First-principles data

compound & symmetry & theory & formation energy per atom [eV per atom] \\
\hline
Al₄Ga₃As₆Sb & No. 44 & PET-MAD-S 1.6 (machine-learned potential) & -0.5 \\
InTlNa₂I₄ & No. 74 & PET-MAD-S 1.6 (machine-learned potential) & -1.2 \\
GaNb₃N & No. 63 & HSE & -0.8 \\
Ga₃PtFe₂ & No. 123 & GGA-PBEsol & -0.3 \\